DFT results

elementary step AlH(CH3)F* → Al(CH3)F* + H* at the Al/Ir-terminated (110) surface of IrAl; rev-vdW-DF2 (remark: this method missed its lab check; a bond is so stretched that an adsorbate may be little more than its pieces; no saddle was found on the path); energy of the highest point on the proposed path relative to the adsorbed reactant 0.21 eV
SiI2OC(CH3)(CHC(CH3)(O))* → SiIOC(CH3)(CHC(CH3)(O))* + I* on Ni/Si-terminated NiSi(111); RPBE//rev-vdW-DF2 (remark: no saddle was found on the path); energy of the highest point on the proposed path relative to the adsorbed reactant 0.21 eV
F-transfer step from adsorbed CF2 to the W(110) surface, CF2* → CF* + F*; optB88-vdW//rev-vdW-DF2 (remark: the same calculation in rev-vdW-DF2 missed its lab check; no saddle, as the path falls straight to the products; the top lies below the separated reactants or products); energy of the highest point on the proposed path relative to the adsorbed reactant -0.05 eV
SiBrCl* → SiCl* + Br* on C49 TiSi2(021) (Si-terminated, a < c < b setting); RPBE//rev-vdW-DF2 (remark: the surface itself rearranges; no saddle, as the path falls straight to the products); energy of the highest point on the proposed path relative to the adsorbed reactant 0.34 eV
loss of one Br atom from adsorbed SiBr2N(CH3)2 to the surface, forming SiBrN(CH3)2* and Br*, on Si-terminated Mo3Si(110); RPBE//rev-vdW-DF2 (remark: no saddle was found on the path); energy of the highest point on the proposed path relative to the adsorbed reactant 0.05 eV
reaction Al(Cp)* → Al* + (Cp)* on Al-terminated θ-CuAl2(001); rev-vdW-DF2 (remark: this method missed its lab check; no saddle was found on the path); energy of the highest point on the proposed path relative to the adsorbed reactant 0.61 eV; E_max(proposed path) − E(gas-phase reactant) -0.68 eV
Al(C2H5)F2(ads) → AlF2(ads) + C2H5(ads) on γ-TiAl(110) with Al termination; r²SCAN+rVV10//rev-vdW-DF2 (remark: the same calculation in rev-vdW-DF2 missed its lab check; no saddle was found on the path; the slab's lower magnetic state isn't used; the top lies below the separated reactants or products); energy of the highest point on the proposed path relative to the adsorbed reactant 0.61 eV; E_max(proposed path) − E(gas-phase reactant) -1.65 eV
Si-transfer step from adsorbed SiSiSi to the Mo(110) surface, SiSiSi* → Si2* + Si*; RPBE//rev-vdW-DF2 (remark: no saddle, as the path falls straight to the products); energy of the highest point on the proposed path relative to the adsorbed reactant 0.59 eV
elementary step SiHCH3* → SiCH3* + H* on Si-terminated MoSi2(10-11) (hexagonal phase); optB88-vdW//rev-vdW-DF2 (remark: the same calculation in rev-vdW-DF2 missed its lab check; no saddle was found on the path); energy of the highest point on the proposed path relative to the adsorbed reactant 0.02 eV
dissociation of surface-bound cyclo[CH2CH2CH2CH2CH2CH2] into cyclo[CH2CH2CH2CH2CH2CH]* and H* on Mo5Si3(110) terminated by Si; optB88-vdW//rev-vdW-DF2 (remark: the same calculation in rev-vdW-DF2 missed its lab check; no saddle was found on the path); energy of the highest point on the proposed path relative to the adsorbed reactant 1.08 eV; E_max(proposed path) − E(gas-phase reactant) 0.47 eV
reaction Ni(acac)2* → Ni(acac)* + acac* on Al/Ni-terminated NiAl(110), acac: acetylacetonate; RPBE//rev-vdW-DF2 (remark: no saddle was found on the path); energy of the highest point on the proposed path relative to the adsorbed reactant 0.38 eV; E_max(proposed path) − E(gas-phase reactant) 0.45 eV
the reaction RuCl3* → RuCl2* + Cl* on Ru(0001); r²SCAN+rVV10//rev-vdW-DF2 (remark: the same calculation in rev-vdW-DF2 missed its lab check; no saddle, as the path falls straight to the products; the top lies below the separated reactants or products); energy of the highest point on the proposed path relative to the adsorbed reactant -0.12 eV
H scission step SiH2OC(CF3)(CHC(CF3)(O))* → SiHOC(CF3)(CHC(CF3)(O))* + H* on the (111) facet of Ir; optB88-vdW//rev-vdW-DF2 (remark: the same calculation in rev-vdW-DF2 missed its lab check; a pose with a barely broken bond is lower; no saddle was found on the path); energy of the highest point on the proposed path relative to the adsorbed reactant 0.00 eV
loss of I from Al(N(CH3)2)2I* to form Al(N(CH3)2)2* + I* on the Al3Sc(111) facet with a mixed aluminum–scandium top layer; RPBE//rev-vdW-DF2 (remark: no saddle, as the path falls straight to the products; the top lies below the separated reactants or products); energy of the highest point on the proposed path relative to the adsorbed reactant -0.10 eV; E_max(proposed path) − E(gas-phase reactant) -0.68 eV
scission of surface-bound Rh(PF3)3 into surface-bound Rh(PF3)2 and PF3 on Rh(111); RPBE//rev-vdW-DF2 (remark: a bond is so stretched that an adsorbate may be little more than its pieces; the path may not begin at the reactant's pose; no saddle, as the path falls straight to the products; the top lies below the separated reactants or products); energy of the highest point on the proposed path relative to the adsorbed reactant -0.20 eV
reaction Ti(cyclo[CCHCHCHCH])(N(CH3)2)3* → Ti(N(CH3)2)3* + cyclo[CCHCHCHCH]* on N/Ti-terminated TiN(100); r²SCAN+rVV10//rev-vdW-DF2 (remark: the same calculation in rev-vdW-DF2 missed its lab check; no saddle, and the path may rise further; the top lies below the separated reactants or products); energy of the highest point on the proposed path relative to the adsorbed reactant 0.81 eV
reaction Ir(cyclo[C(CHCH3)CHCHCHCH])(cod)* → Ir(cod)* + cyclo[C(CHCH3)CHCHCHCH]* on Si-terminated IrSi(011) (axes b < a < c), cod: 1,5-cyclooctadiene; RPBE//rev-vdW-DF2 (remark: no saddle was found on the path); energy of the highest point on the proposed path relative to the adsorbed reactant 0.14 eV
the reaction Al(C2H5)Cl* → AlCl* + C2H5* on Al-terminated Al3Ta(110); rev-vdW-DF2 (remark: this method missed its lab check; no saddle, and the path may rise further; the top lies below the separated reactants or products); energy of the highest point on the proposed path relative to the adsorbed reactant 0.57 eV
Ni(acac)2* → Ni(acac)* + acac* on Ni(111), acac: acetylacetonate; rev-vdW-DF2 (remark: this method missed its lab check; close to its periodic image, so may depend on the cell's size; no saddle, and the path may rise further); energy of the highest point on the proposed path relative to the adsorbed reactant 0.60 eV; E_max(proposed path) − E(gas-phase reactant) -1.57 eV
reaction Co(cyclo[CCHCHCHCH])* → Co* + cyclo[CCHCHCHCH]* on Co/Si-terminated CoSi(100); r²SCAN+rVV10//rev-vdW-DF2 (remark: the same calculation in rev-vdW-DF2 missed its lab check; the energy of spin polarization is rev-vdW-DF2's; no saddle was found on the path; the slab's lower magnetic state isn't used); energy of the highest point on the proposed path relative to the adsorbed reactant 2.31 eV
elementary step SiH2CH2CHCH2* + * → CH2CHCH2* + SiH2* on Si-terminated NiSi2(111); r²SCAN+rVV10//rev-vdW-DF2 (remark: the same calculation in rev-vdW-DF2 missed its lab check; no saddle, as the path falls straight to the products); energy of the highest point on the proposed path relative to the adsorbed reactant 1.05 eV
reaction Mo((CH3)3CN)2(CH3NCH2)(N(CH3)2)* → Mo((CH3)3CN)2(N(CH3)2)* + CH3NCH2* on Mo/N-terminated β-Mo2N(001); rev-vdW-DF2 (remark: this method missed its lab check; the program warned about an electronic state; no saddle, and the path may rise further); energy of the highest point on the proposed path relative to the adsorbed reactant 0.16 eV
loss of one Br atom from adsorbed TiBr3 to the surface, forming TiBr2* and Br*, on Al-terminated Al3Ti(110); rev-vdW-DF2 (remark: this method missed its lab check; the program warned about an electronic state; no saddle was found on the path); energy of the highest point on the proposed path relative to the adsorbed reactant 0.27 eV
iodine transfer from adsorbed SiClI2 to the Si-terminated TiSi(210) surface (b < c < a setting) to form adsorbed SiClI; r²SCAN+rVV10//rev-vdW-DF2 (remark: the same calculation in rev-vdW-DF2 missed its lab check; no saddle, as the path falls straight to the products); energy of the highest point on the proposed path relative to the adsorbed reactant 0.04 eV
elementary step AlI3* → AlI2* + I* at the Al/Rh-terminated (110) surface of RhAl; RPBE//rev-vdW-DF2 (remark: it probably has a faster way to split; no saddle, as the path falls straight to the products; the top lies below the separated reactants or products); energy of the highest point on the proposed path relative to the adsorbed reactant -0.25 eV; E_max(proposed path) − E(gas-phase reactant) -1.84 eV
elementary step Ta(NH2)(HF)F4(ad) → Ta(NH2)F4(ad) + HF(ad) on ε-TaN(10-11) terminated by N atoms; optB88-vdW//rev-vdW-DF2 (remark: the same calculation in rev-vdW-DF2 missed its lab check; the barrier may be far too high, as the path may not begin at the reactant's lowest pose; no saddle, as the path falls straight to the products; a reactant or product has no intact minimum); energy of the highest point on the proposed path relative to the adsorbed reactant 0.98 eV
reaction SiHI3* → SiHI2* + I* on Si-terminated ZrSi2(021) (axes c < a < b); rev-vdW-DF2 (remark: this method missed its lab check; no saddle, as the path falls straight to the products); energy of the highest point on the proposed path relative to the adsorbed reactant 0.10 eV; E_max(proposed path) − E(gas-phase reactant) -0.72 eV
reaction Al(CH3)2(Cp)* → Al(CH3)(Cp)* + CH3* on Al/Co-terminated CoAl(110); RPBE//rev-vdW-DF2 (remark: no saddle, as the path falls straight to the products; the reactant is unbound in this method, so this means little; the top lies below the separated reactants or products); energy of the highest point on the proposed path relative to the adsorbed reactant -0.32 eV
reaction Co(Me-amd)* → Co* + Me-amd* on Si-terminated CoSi2(111), Me-amd: N,N'-dimethylacetamidinate; RPBE//rev-vdW-DF2 (remark: no saddle was found on the path); energy of the highest point on the proposed path relative to the adsorbed reactant 1.21 eV
dissociation of adsorbed CH3CHCH2 into adsorbed CH2CHCH2 and an adsorbed H atom on Si-terminated PtSi(011) (axes b < a < c); RPBE//rev-vdW-DF2 (remark: no saddle, as the path falls straight to the products); energy of the highest point on the proposed path relative to the adsorbed reactant 1.11 eV; E_max(proposed path) − E(gas-phase reactant) 0.01 eV